First-principles data

| Formula | Case | Method | Remark | Result |
|---|---|---|---|---|
| surface reaction cyclo[CH(SiI$_{2}$)CHCHCHCH](ads) → Cp(ads) + SiI$_{2}$(ads) on tetragonal MoSi$_{2}$(112) with Si termination | - | optB88-vdW//rev-vdW-DF2 | the same calculation in rev-vdW-DF2 missed its lab check; the surface itself rearranges | activation barrier relative to the adsorbed reactant 1.14 eV |
| gas-phase dissociative ionization e⁻ + OtBu → tBu⁺ + O + 2 e⁻ | parent molecule: tert-butoxyl radical | B2GP-PLYP-D3(BJ)//ωB97X-D3(BJ) | not checked against measurements | E$_{th}$ (thermochemical, 0 K) 10.50 eV |
| Ga–As pair (neutral atoms, isolated) | lowest electronic state found, unrestricted calculation | scalar-relativistic r2SCAN | - | excess of α over β electrons at an interatomic distance of 2 Å 2; excess of α over β electrons at an interatomic distance of 2.2 Å 2 |
| fluorinated m-ZrO$_{2}$(001), 7.5 bridging F nm⁻², after an uptake of 7.5 HF nm⁻² | removal of one surface atom as ZrF4(g), 1.07 nm² surface cell | RPBE//r2SCAN+rVV10 | not checked against measurements; a rebuilt layer, which a real surface needn't reach; an upper bound | removal energy at the easiest site found, with any ligands taken from the surface 1.04 eV |